First-principles data

trigonal PdAs2O6 (space group P-31m) by GGA-PBEsol -> magnetization M 0.00 μB per atom
B20 RhSn by r2SCAN meta-GGA -> magnetization M 0.00 μB per atom